Within LAK on r2SCAN geometries, an O atom (bonded to 1 In and 2 Zn; 3.35 Å from the defect) at interstitial H (charge +1; as a hydroxyl; nearest metals Ga at 2.4 Å, Zn at 2.5 Å, Zn at 2.7 Å, Zn at 2.7 Å and Zn at 3.2 Å) in a-InGaZnO4 (low density, 4.75 g/cc) (remark: such values missed their lab check; a learned potential made the glass) is found to have an electric quadrupole coupling constant C_Q of the O-17 nucleus of 4.35 MHz.